SiHBr(ads) → SiBr(ads) + H(ads) on Si-terminated TaSi2(10-12)
functional: harmonic transition-state theory on optB88-vdW//rev-vdW-DF2
remark: the same calculation in rev-vdW-DF2 missed its lab check on barriers
base-10 logarithm of the per-site reverse rate constant in s⁻¹ at 300 °C and unit coverages: 10.6

C15 Al2Ca, r2SCAN-optimized geometry
functional: PBEsol + Boltzmann transport with a constant mean free path
remark: the same calculation in r2SCAN missed its lab check
ordinary RH (295 K, B → 0): 3.14 ×10⁻¹⁰ m³/C

gas-phase ion-pair formation e⁻ + MoCp(OH)2 → Mo(OH)2⁺ + Cp⁻ + e⁻
functional: ωB97M-V//ωB97X-D3(BJ)
remark: not checked against measurements; a ground state's spin is unsure
thermochemical reaction threshold ΔE(0 K): 8.88 eV

TiO2 in the rutile structure, (001) film strained 25% of the way to the lattice of MoO2, space group I212121, the ideal rutile cell's axes a ≤ b, single domain at 0 K and fixed strain
functional: LDA
remark: the same calculation in r2SCAN+rVV10 missed its lab check; its symmetry isn't settled; undoped rutile TiO2 comes out much too soft
average static dielectric constant: 337
total (electronic + ionic) out-of-plane dielectric constant: 500
zero-frequency relative permittivity along a: 255
zero-frequency dielectric constant for E ∥ b: 255
c-axis static dielectric constant: 500

Ru(0001), with a quarter layer of O in hcp hollows (2×2), Cl atom (bonded to H, and to Ru of the surface; donating an H bond to O) of intact adsorbed HCl, coverage 0.99 per nm²
functional: PBEsol ΔSCF on r2SCAN+rVV10 geometries
remark: not checked against measurements; at best metastable, as a reacted form is lower
ΔBE(Cl 2p3/2) vs. Cl bonded to H in HCl(g) (adsorbate-free surface work function Φ added): -1.83 eV

amorphous TiO2 with 4.1 OH per nm², tricarbonyl(trimethylenemethane)ruthenium adsorbed on a full inhibitor layer of ethanol (bound by EtOH + OH* → C2H5O* + H2O; 4.1 per nm²), less one molecule per cell,, 1.46 nm² cell
functional: transition-state theory on optB88-vdW//r2SCAN+rVV10
remark: not checked against measurements; one patch of a glass that a learned potential made; with estimated vibrations
Arrhenius desorption activation energy of the intact molecule at 250 °C: 0.69 eV
log10 k_des (k_des in s⁻¹) for desorption of the intact molecule at 150 °C: 9.3
log10 k_des (k_des in s⁻¹) for desorption of the intact molecule at 250 °C: 10.9
log10 k_des (k_des in s⁻¹) for desorption of the intact molecule at 350 °C: 11.9

diamond cubic silicon in Fd-3m, C_{Si}-Cr_{i} complex, charge 0, spin 2, about Cs symmetry, nucleus: Si with 1 C at 1.91 Å and 3 Si at 2.37 to 2.42 Å, 3.8 Å from the atom with the most spin
functional: r2SCAN on HSE06 geometries
spin-up minus spin-down electron count in the atom's Voronoi cell: 0.024 electrons

dissociative electron ionisation of an isolated SnH2 molecule giving neutral SnH, H⁺ and 2 outgoing electrons
functional: B2GP-PLYP-D3(BJ)//ωB97X-D3(BJ)
remark: not checked against measurements
thermochemical reaction threshold ΔE(0 K): 16.07 eV